Within PBEsol, Si: the Si(001) surface with 1 C, 2 Cl and 1 Si added, structure 94ec40 is found to have an energy relative to the initial configuration of -1.90 eV.